Calculated properties

Crystal; System; Theory; Remark; Result
amorphous In-Ga-Zn oxide (In:Ga:Zn = 2:1:1); "Ga atom (neighbours O at 1.83, 1.87 and 1.92 Å; H at 1.60 Å; nearest metal In at 2.97 Å; 1.6 Å from the defect) at an O vacancy holding one H (charge +1; as H on metal; the missing O was bonded to 1 In, 1 Ga and 1 Zn; nearest metals Ga at 1.8 Å, In at 2.3 Å, Zn at 2.6 Å, Ga at 3.3 Å and Zn at 3.5 Å)"; HSE06 on r2SCAN geometries; "such values missed their lab check; a learned potential made the glass"; "nuclear quadrupole coupling constant C_Q of ⁷¹Ga 22.2 MHz; EFG tensor asymmetry 0.49"
amorphous InGaZnO4 (cooled at 270 K/ps); "Ga atom (bonded to 4 O; 3.82 Å from the defect) at interstitial H (charge +1; as a hydroxyl; nearest metals Zn at 2.5 Å, Zn at 2.5 Å, In at 2.7 Å, Ga at 3.0 Å and Ga at 3.0 Å)"; HSE06 on r2SCAN geometries; "such values missed their lab check; a learned potential made the glass"; nuclear quadrupole coupling constant C_Q of ⁷¹Ga 8.4 MHz